Simulation summary

With GGA-PBEsol, we obtain for trigonal Ti₃HfC₂Se₂ in P3m1 a volume of 14 Å³ per atom.